Simulation summary

Hf5N2 (R-3m), (0001) surface by r²SCAN -> surface energy γ 2.09 J/m2
Rh5Nb2 (Cmmm, orthorhombic) by r²SCAN -> volume per atom 14.7 Å³ per atom
Ag4Se5S (Pmmn, orthorhombic) by r²SCAN -> total magnetic moment per atom 0.00 μ_B/atom
Ag5LaBa2Se6 (C2/m, monoclinic) by r²SCAN -> volume per atom 26.6 Å³ per atom
InAuMg (F-43m, cubic) by the bands' velocities (r2SCAN, with PBEsol's spin-orbit correction) -> r2SCAN plasma energy including any spin-orbit correction 7.44 eV
Rh3Ca4C5 (C2/m, monoclinic) by r2SCAN, for the best-conducting or the mean polarisation (remark: above a zero of ε1 at 1.46 eV that is too damped to count) -> energy ħω_pl of the lowest plasma resonance (highest-conductivity or mean polarisation) 11.96 eV
V2Ho2C3 (C2/m, monoclinic), (001) surface plane by r²SCAN -> surface energy γ 1.63 J/m2
Pt3NdB (P4mm, tetragonal) by r²SCAN -> bulk resistivity at room temperature 8.3 μΩ cm
2H-niobium disulfide by rev-vdW-DF2 -> ρ 4.45 g/cm^3, energy above the lowest-energy combination of other phases 10 meV per atom, N(EF) 0.96 per eV per atom [experimental value: density = 4.41 g/cm³ (hexagonal)]
Ca2MgZn (Cmcm) by r²SCAN -> total magnetic moment per atom 0.00 μ_B/atom
cubic Hf3N4 (I-43d) by perturbation theory (r2SCAN) -> clamped-ion permittivity ε∞ used for AMSET transport calculations 10.1
Al12CdMg16 (I-43m, cubic) by r²SCAN -> total magnetic moment per atom 0.00 μ_B/atom
Pt5Ge (C2/m, monoclinic) by r²SCAN -> G-modulus 45 GPa, Young's modulus 127 GPa
BaSc2Te4O12 (P-1, triclinic) by r2SCANh, of the electrons alone, at long wavelengths -> birefringence Δn 0.146, refractive index (RI) 1.875
GaS2 (P-1, triclinic) by r²SCAN -> electronic contribution to the dielectric constant from r2SCAN 5.29
CuCr2O4 (copper chromite) (I41/amd, tetragonal) by r2SCAN+U -> highest Γ-point phonon frequency without LO–TO splitting 646 cm^-1, fraction of the total IR intensity in the strongest line 33 %, IR intensity of the strongest mode 1499 km/mol per formula unit, volume-normalized sum of all IR mode intensities 64.19 km/mol per Å³, ν (strongest IR line) 486 cm^-1
V4SiN3 (Cmcm, orthorhombic), (011) surface plane by r²SCAN -> electron work function 3.74 eV
CaSiP2 (I-42d) by r2SCAN with independent particles and HSE06's gap, at 589 nm -> Δn at 589 nm (for hν < direct Eg) 0.204, refractive index n at 589 nm (below the direct band gap) 3.24
Ga3AlN4 (Pmn21), temperature: 300, mass of: Al, mass: 69.7 by Boltzmann equation in r2SCAN, with Al's mass set to 69.7 -> wave-like tunneling fraction of the lattice thermal conductivity at 300 K from the Boltzmann transport equation in r2SCAN with the mass of one element altered 0.00 %, four-phonon scattering fraction for heat-carrying modes at 300 K from the Boltzmann transport equation with r2SCAN and an altered atomic mass for one element 5.0 %, phonon mean free path at 50% cumulative lattice thermal conductivity at 300 K (BTE, r2SCAN, one element's mass changed) 385.2 nm, κph,a (300 K, r2SCAN BTE, modified mass for one atomic species) 200.56 W/m·K, κL along b at 300 K (r2SCAN, phonon BTE, modified mass for one element) 197.02 W/m·K, lattice thermal conductivity along the c axis at 300 K (BTE, r2SCAN, one element's mass modified) 203.28 W/m·K
Mg3Li2Si2 (R3m, rhombohedral) by HSE -> calculated lowest direct bandgap 1.16 eV, ρ 1.86 g/cm^3, energy above the lowest-energy combination of other phases 8 meV per atom
GaEr3S6 (Cmc21, orthorhombic) by r2SCAN+rVV10 -> static k value 12.5
GaZnAsS (R3m, rhombohedral), temperature: 300, mass of: Ga, mass: 27.0 by Boltzmann equation in r2SCAN+rVV10, with Ga's mass set to 27 -> r2SCAN Boltzmann-transport lattice thermal conductivity κ_lat at 300 K, averaged over x, y and z, with the mass of one element artificially changed 22.43 W/m·K, phonon thermal conductivity κph in the highest-κ direction at 300 K, from the Boltzmann equation with r2SCAN and a modified mass for one element 23.01 W/m·K, lowest directional κL at 300 K (r2SCAN, phonon BTE, mass of one element altered) 21.27 W/m·K, r2SCAN-BTE phonon thermal conductivity anisotropy factor (highest/lowest direction) at 300 K after changing the atomic mass of one element 1.08, direction-averaged κL at 300 K without isotope scattering (r2SCAN phonon BTE, modified atomic mass for one element) 23.28 W/m·K, mean phonon Γ/ω at 300 K (r2SCAN BTE, atomic mass of one species altered) 1.00 %
Zr3N (R-3c), (10-10) surface by r²SCAN -> electron work function 3.05 eV
InCdPS (R3m, rhombohedral) by r²SCAN -> r2SCAN Boltzmann-transport lattice thermal conductivity κl along the best-conducting direction at 300 K 18.86 W/m·K
Cu2BeSiS4 (I-42m) by an optimally tuned hybrid (PBE-based, with a spin-orbit correction) -> offset of the lowest direct gap above the band gap, calculated with the optimally tuned hybrid 0.13 eV
CdCa2As2 (Cmc21, orthorhombic), temperature: 300, mass of: Ca, mass: 87.6 by Boltzmann equation in r2SCAN+rVV10, with Ca's mass set to 87.6 -> wave-like tunneling fraction of the lattice thermal conductivity at 300 K from the Boltzmann transport equation in r2SCAN with the mass of one element altered 8.00 %, four-phonon scattering fraction for heat-carrying modes at 300 K from the Boltzmann transport equation with r2SCAN and an altered atomic mass for one element 6.0 %, phonon mean free path at 50% cumulative lattice thermal conductivity at 300 K (BTE, r2SCAN, one element's mass changed) 30.1 nm, κph,a (300 K, r2SCAN BTE, modified mass for one atomic species) 2.27 W/m·K, κL along b at 300 K (r2SCAN, phonon BTE, modified mass for one element) 1.41 W/m·K, lattice thermal conductivity along the c axis at 300 K (BTE, r2SCAN, one element's mass modified) 1.64 W/m·K
Zr3Sb (I-4, tetragonal), (001) surface plane by r²SCAN -> electron work function 3.54 eV
CuPdHf4 (Cmmm, orthorhombic), (131) surface plane by GGA-PBEsol -> surface energy γ 1.89 J/m2
Pd4SrP2 (P42/mnm, tetragonal), (221) surface plane by r²SCAN -> surface energy γ 1.04 J/m2
YTmO3 (C2, monoclinic) by at 0 K, r2SCAN -> maximum clamped Pockels coefficient r^S 0.18 pm/V, largest clamped electro-optic figure of merit n³r/ε with ε along the field 0.10 pm/V, clamped (n³r)_max 1.3 pm/V
Mn4Zr3Ge4 (Immm, orthorhombic) by r²SCAN -> volume per atom 16.7 Å³ per atom
TaPd (P4/nmm) by Ziman's formula (on r2SCAN's electron-phonon coupling, with PBEsol's spin-orbit correction) -> temperature coefficient of the phonon-limited resistivity at 300 K (r2SCAN, with any spin-orbit correction) 0.353 % per K